Within PBE+D3(BJ), LiAuI4 (P2_1/c) is found to have a calculated minimum vertical band gap of 0.612 eV.